Computed values

A v_Zr⁰ center in ordered ZrW₀.₅Mo₁.₅ [R3̄m] (24-atom supercell, elemental reference states) was studied in PBEsol, where its formation energy E_f equals 5.87 eV. Within PBEsol, I substituting for Cl in Fr2PtCl6 [Fm-3m] (1 in 24) is found to have a substitution energy of 0.55 eV. Within r²SCAN+SOC, V₂WSi₂ (100) [P4/mbm] (film thickness 12.9 Å) is found to have a work function Φ of 4.72 eV. Within PET-OMat-S (machine-learned potential), ordered Sr₀.₂₅Ca₀.₇₅HfSb₂ [R3̄m] is found to have an average volume per atom of 28.6 Å3/atom. Within r²SCAN+rVV10, Rb₂MnHgCl₆ (100) [Fm3̄m] (film thickness 14.4 Å) (remark: not the ground state) is found to have an EA of 5.12 eV. A Lu_Sc center (site 2 of 2) in Sc₃S₄ [Cmmm] (1 in every 12 substituted) was studied in PBEsol, where its substitution energy equals -0.08 eV. MnPtF₆ [R3̄] was studied in mTASK (remark: not the ground state), where its largest local magnetic moment (spin contribution) equals 4.654 μB. A Mo_Te⁰ center (site 1 of 2) in ZrMo₃S₆Te₂ [P3m1] (36-atom supercell, elemental reference states) was studied in LDA (remark: doubtful: it includes the strain energy of another functional's geometry), where its formation energy E_f equals 4.04 eV. Within r2SCAN, a Bi_Ge center in Li₂VGeO₅ [P4/nmm] (1 in every 4 substituted) is found to have a unit cell dimension a of 6.591 Å, a lattice parameter c of 4.598 Å, a mean distance between the dopant and its 4 nearest neighbours of 2.221 Å and a volumetric strain based on volume per atom of 4.677 %. Ti₅O₂ (001) [C2/c] (film thickness 10.7 Å) was studied in HSE06, where its calculated energy band gap equals 0.00 eV. A Cd_Sn center in 2H-SnS₂ (1 in every 9 substituted) was studied in LDA (remark: doubtful: it includes the strain energy of another functional's geometry), where its substitution energy equals 1.57 eV. TiNbAl₆ [P4/mmm] was studied in N12-SX, where its calculated energy band gap equals 0.00 eV.